Compound	Space group	Method	Result
Hg2SiSe4	I-4	DFT (PBEsol)	direction-averaged hole mass m_h (harmonic mean) 0.682 mₑ; VRH shear modulus G 18.35 GPa; modulus of elasticity (Hill average) 46.89 GPa; elastic modulus C11 57.23 GPa; elastic modulus C12 35.40 GPa; elastic modulus C13 24.32 GPa
Cs2MgPbS4	I-42m	DFT (r2SCAN)	direction-averaged hole mass m_h (harmonic mean) 0.847 mₑ